We ran DFT (r2SCAN) on an O atom (neighbours Ga at 1.87 Å (which has 4 O), In at 2.12 Å (4 O), In at 2.16 Å (5 O); 2.61 Å from the defect) at an O vacancy holding one H (charge +1; as H on metal; the missing O was bonded to 2 In, 1 Ga and 1 Zn; nearest metals Ga at 1.8 Å, In at 2.2 Å, In at 2.3 Å, Zn at 2.4 Å and In at 3.6 Å) in amorphous InGaZnO4 (cooled at 270 K/ps) (remark: such values missed their lab check; a learned potential made the glass) and found that its quadrupole coupling C_Q of ¹⁷O is 6.82 MHz and its field-gradient asymmetry η is 0.18.